Calculated properties

ScCo2Si2 (I4/mmm, no. 139)
functional: PET-OMAD-S (machine-learned potential)
elastic constant C44: 98.56 GPa
Poisson's ratio (Hill average): 0.256
longitudinal speed of sound in a polycrystal: 7.242 km/s
transverse speed of sound in a polycrystal: 4.147 km/s
elastic Debye temperature: 579.9 K

Mg3Li5 (Cmmm, no. 65)
functional: MEAM (force field)
remark: doubtful: the cell and its end members may not have kept one structure
energy of mixing from Mg and Li in the P63/mmc structure: -39.19 meV/atom